Computed values

Sr2Ag(BO3)2 (space group No. 12) by DFT (r2SCAN) → elongation of the Wulff polyhedron 1.19, equilibrium crystal shape (ECS) flatness 1.43, proportion of the equilibrium particle surface occupied by the dominant facet type 20 %, area-averaged γ of the equilibrium crystal shape (ECS) 0.76 J m-2, energy of formation of a 5 nm nanocrystal -2.418 eV/atom, particle sphericity from the Wulff construction 0.90
CsNb16Si4Te16 (space group C2/m) by r2SCAN+rVV10 → elongation of the Wulff polyhedron 6.54, equilibrium crystal shape (ECS) flatness 1.25, proportion of the equilibrium particle surface occupied by the dominant facet type 41 %, area-averaged γ of the equilibrium crystal shape (ECS) 0.23 J m-2, energy of formation of a 5 nm nanocrystal -0.681 eV/atom, particle sphericity from the Wulff construction 0.63